First-principles data

[MS0] Sc2PBi (space group R3m), (11-20) surface, 5.6 Å film: E_vac − EF = 3.92 eV
[HSE06] YWN3 (space group R3c), P substituting for N, 1 in 24: calculated maximum gap around the Fermi energy = 1.989 eV, calculated energy of the lowest unoccupied state relative to the highest occupied state = 1.989 eV